cubic Sc2Ti2O7 (No. 227) was studied in N12 (remark: doubtful), where its hole conductivity effective mass (directional harmonic mean) equals 1.114 m_e.
Within rVV10, monoclinic C2H6Hg (No. 14) (+3.38% shear, axes [001] and [010]) (remark: doubtful) is found to have a hole conductivity effective mass (directional harmonic mean) of 1.817 m_e.
Within revTPSS, monoclinic PbBi2Te2Se2 (No. 10) (ε_[100] = -1.5%, uniaxial) is found to have a hole conductivity effective mass (directional harmonic mean) of 0.215 m_e.
rhombohedral NaCl3 (No. 166) (+1% strain along [1-100], no Poisson relaxation) was studied in PBEsol (remark: doubtful), where its hole conductivity effective mass (directional harmonic mean) equals 2.386 m_e.